crystal	system	theory	remark	r‡(H–C) for the reacting atoms [angstrom]	r‡(Hf–O) for the reacting atoms [angstrom]	r‡(O–H) for the reacting atoms [angstrom]	reacting Hf-C distance at the transition state, shortest of 5 [angstrom]	reacting Hf-C distance at the transition state, longest of 5 [angstrom]
amorphous SiO₂ with 4.1×10¹⁴ OH/cm²	reaction O-H* + HfCp2Cl2 → O-Hf(C5H5)Cl2* + CpH (HfCp2Cl2 = dichlorobis(cyclopentadienyl)hafnium) at a full inhibitor layer of (dimethylamino)trimethylsilane (bound by SiMe3(NMe2) + H* → SiC3H9* + C2H7N; 2.8 per nm²), 1.45 nm² cell	r2SCAN+rVV10	a spectator ligand has slipped on or left its metal; one patch of a glass that a learned potential made; the slab has a lower form	1.29	2.21	1.45	2.46	2.64